Computed values

1. BaPt₂Ga₂ (space group No. 139): r2SCAN density of states within about 0.2 eV of the Fermi level 0.508 states/eV per atom, Drude plasma energy (mean over directions) 5.402 eV, Drude plasma energy (in the basal plane) 6.116 eV, Drude plasma energy (along c) 3.570 eV, resistivity times mean free path, ρλ (mean over directions) 12.49 10⁻¹⁶ Ω m², resistivity times mean free path, ρλ (in the basal plane) 9.793 10⁻¹⁶ Ω m²